Computed values

| formula | symmetry | experiment | functional | result |
|---|---|---|---|---|
| ZrF4·3H2O | P-1 | density 2.792 g/cm³ (single crystal) | r2SCAN+rVV10 | ρ$_{calc}$ 2.95 g/cc; energy relative to competing phases -14 meV atom⁻¹; E$_{coh}$ 4.43 eV per atom |
| copper(I) vanadate | I$\bar{4}$2m, #121 | - | r2SCAN+U | ρ$_{calc}$ 5.40 g/cc; energy relative to competing phases 7 meV atom⁻¹ |
| TaOsP | Pnma | - | DFT-r2SCAN | ρ$_{calc}$ 15.70 g/cc; energy relative to competing phases 63 meV atom⁻¹; E$_{coh}$ 7.11 eV per atom; electronic density of states at the Fermi level N(E$_F$) 0.21 per eV per atom |
| Cs$_2$Ir$_2$PtTe$_6$ | P$\bar{3}$1m, #162 | - | r2SCAN+rVV10 | ρ$_{calc}$ 7.33 g/cc; energy relative to competing phases 44 meV atom⁻¹; E$_{coh}$ 4.04 eV per atom |
| Ir$_2$Ni$_2$Os | C2/m, #12 | - | DFT-r2SCAN | ρ$_{calc}$ 18.02 g/cc; energy relative to competing phases 58 meV atom⁻¹; E$_{coh}$ 6.29 eV per atom; electronic density of states at the Fermi level N(E$_F$) 0.93 per eV per atom |
| AuBiInPt | P2$_1$/m, #11 | - | DFT-r2SCAN | ρ$_{calc}$ 13.38 g/cc; energy relative to competing phases 154 meV atom⁻¹; E$_{coh}$ 3.63 eV per atom; electronic density of states at the Fermi level N(E$_F$) 0.42 per eV per atom |
| AgCs$_3$I$_2$MgSe$_2$ | I$\bar{4}$m2, #119 | - | DFT-r2SCAN | ρ$_{calc}$ 4.69 g/cc; energy relative to competing phases 11 meV atom⁻¹; E$_{coh}$ 2.99 eV per atom |
| CdO$_2$Sr | R$\bar{3}$m, #166 | - | DFT-r2SCAN | ρ$_{calc}$ 6.49 g/cc; energy relative to competing phases 23 meV atom⁻¹; E$_{coh}$ 4.24 eV per atom |
| Hf$_3$N$_6$NbTi$_2$ | C2/m, #12 | - | DFT-r2SCAN | ρ$_{calc}$ 10.33 g/cc; energy relative to competing phases 55 meV atom⁻¹; E$_{coh}$ 7.08 eV per atom; electronic density of states at the Fermi level N(E$_F$) 0.37 per eV per atom |
| CdMg$_2$Se$_5$Zn$_2$ | Imm2, #44 | - | r2SCAN+rVV10 | ρ$_{calc}$ 4.57 g/cc; energy relative to competing phases 21 meV atom⁻¹; E$_{coh}$ 3.23 eV per atom |
| Al$_3$LaO$_7$Sr | Cmm2, #35 | - | DFT-r2SCAN | ρ$_{calc}$ 4.28 g/cc; energy relative to competing phases 1 meV atom⁻¹; E$_{coh}$ 6.48 eV per atom |
| As$_4$BeGa$_2$Sn | I$\bar{4}$2m, #121 | - | DFT-r2SCAN | ρ$_{calc}$ 5.23 g/cc; energy relative to competing phases -2 meV atom⁻¹; E$_{coh}$ 3.37 eV per atom |